{"compound": "gaseous Pd(NH2)(acac)", "system": "name: (acetylacetonato)(amido)palladium", "method": "ωB97M-V//ωB97X-D3(BJ)", "palladium 4d content of the orbital containing the added electron in the relaxed negative ion [%]": 43, "nitrogen 2p content of the orbital containing the added electron in the relaxed negative ion [%]": 36, "oxygen 2p content of the orbital containing the added electron in the relaxed negative ion [%]": 8, "palladium 5s content of the orbital containing the added electron in the relaxed negative ion [%]": 4, "weight of the relaxed anion's excess-electron orbital outside the span of the occupied free-atom shells [%]": 6, "rms radius of the added electron's orbital at the anion equilibrium geometry [Å]": 1.8}